First-principles data

* BaIrGe (space group P213), Ca substituting for Ba, 1 in 8: optPBE-vdW density of states within about 0.4 eV of the Fermi level 0.584 states/eV per atom
* Mn2CrGeS6 (space group R3), neutral Cu interstitial, 30-atom cell, from the pure elements: r2SCAN defect formation energy 0.15 eV
* intermetallic Ag3Al5 (space group P4mm): PBEsol density of states within about 0.4 eV of the Fermi level 0.313 states/eV per atom
* platinum nickel boride (Pt2Ni3B2) (space group C2/m): HSE06 calculated band gap 0.00 eV
* intermetallic Au2AgZn (space group R-3m): r2SCAN lattice constant a 2.940 Å, lattice constant c 26.79 Å, density 14.09 g/cm³, mean distance to the nearest neighbour 2.748 Å, shortest distance between two atoms 2.690 Å
* strontium palladium gold arsenide (SrPdAuAs2) (space group P4/nmm), (100) face, thickness t = 8.9 Å: r²SCAN+rVV10 surface energy 0.93 J/m2
* niobium rhenium sulfide (NbReS4) (space group P-1): rVV10 energy of formation -0.88 eV/atom
* intermetallic TaMo10 (space group C2/m): EAM (force field) (remark: without LO-TO splitting) top optical phonon 271 cm-1
* BaNiCu2 (space group R-3m), (11-20) surface, 8.3 Å film: PBEsol density of states within about 0.2 eV of the Fermi level 0.590 states/eV per atom
* intermetallic MgLa2Y (space group C2/m), neutral vacancy on the yttrium sublattice, 32-atom supercell, referenced to the pure elements: r2SCAN defect formation energy 1.65 eV
* GeS2 (space group P4_2/nmc), tin incorporated on the sulfur sublattice, site fraction 1/16: PBEsol+D3 (remark: doubtful: it includes the strain energy of another functional's geometry) substitution energy 1.19 eV
* KCrSeTe (space group R3m), (11-20) surface, 7.9 Å film: PBEsol surface energy 0.50 J/m2
* manganese nickel sulfide (MnNi2S6) (space group C2/m), 2D sheet, 2-layer stack: HISS calculated band gap 0.55 eV
* Cs2SrCdAs2 (space group P-4m2): PBEsol bulk modulus 22 GPa
* intermetallic Ru2Al3 (space group I4/mmm): r2SCAN density of states within about 0.4 eV of the Fermi level 0.295 states/eV per atom
* silver indium fluoride (Ag5InF8) (space group C2/m), neutral silver interstitial, 28-atom supercell: HSE06 (remark: doubtful: the cells may differ in a second way, such as a distortion that only some of them made, so their differences needn't come from the stated change) calculated widest gap near the Fermi level 1.180 eV
* wolframite-type ScTaO4 (space group P2/c): DD-r²SCANH calculated widest gap near the Fermi level 6.628 eV, calculated gap between filled and empty levels 6.628 eV
* intermetallic Sc2Zn2Al (space group P4/mbm): r2SCAN energy of formation -0.43 eV/atom
* CsSrBiBr6 (space group P312), (11-20) surface, 11.5 Å film: HSE06 (remark: doubtful: it includes the strain energy of another functional's geometry) surface energy 0.18 J/m2
* La3Cu (space group Imm2): PET-MAD-S 1.6 (machine-learned potential) energy of formation -0.04 eV/atom
* CuAl2-type FeGe2, indium incorporated on the iron sublattice, site fraction 1/8: r2SCAN lattice constant a 6.032 Å, lattice constant c 5.046 Å, mean distance from the doped site to its 10 nearest neighbours 2.761 Å, change in volume per atom 6.611 %
* radium cadmium arsenide (RaCd2As2) (space group P-3m1), (11-20) face, thickness t = 9.1 Å: HSE06 mean distance to the nearest neighbour 2.827 Å, distance between the film's outermost nuclei 6.986 Å, shortest distance between two atoms 2.671 Å
* indium telluride (InTe) (space group R-3m), 2D sheet, 2-layer stack: LDA electron affinity 4.24 eV
* intermetallic Hf3Mn2Pd (space group P4/mmm), (110) face, thickness t = 9.0 Å: HSE06 (remark: doubtful: the cells may differ in a second way, such as a distortion that only some of them made, so their differences needn't come from the stated change) largest spin moment on one atom 3.887 μB
* HKSe3 (space group P-1): r2SCAN (remark: doubtful: it includes the strain energy of another functional's geometry) energy of formation -0.43 eV/atom
* Ba3SnCl2, (010) film, about 10 Å thick (on the ordered crystal's own axes), with Ca for the outermost Ba: BLYP electron affinity 2.11 eV
* potassium lead tin selenide (K2PbSn2Se4) (space group C2/m), (010) face, thickness t = 6.2 Å: PBEsol ionization energy 4.37 eV
* hafnium selenide (HfSe4) (space group P4/mcc): r2SCAN elastic constant C33 114.5 GPa, elastic constant C44 21.56 GPa, Poisson's ratio (Hill average) 0.196, longitudinal speed of sound in a polycrystal 3.669 km/s, transverse speed of sound in a polycrystal 2.256 km/s, elastic Debye temperature 253.9 K
* intermetallic Ti2NbZn (space group P4/mmm), neutral vacancy on the niobium sublattice, 32-atom supercell: r2SCAN density of states within about 0.4 eV of the Fermi level 1.052 states/eV per atom
* intermetallic MgPd3In3 (space group R-3m), silver incorporated on the indium sublattice, site fraction 1/12: r²SCAN+SOC density of states within about 0.4 eV of the Fermi level 0.370 states/eV per atom
* intermetallic Ni2AuCu (space group P4mm), (110) face, thickness t = 7.7 Å: HSE06 net moment 0.45 μB/atom
* intermetallic CaPt2Ga2 (space group P4/nmm): PBEsol density of states within about 0.4 eV of the Fermi level 0.413 states/eV per atom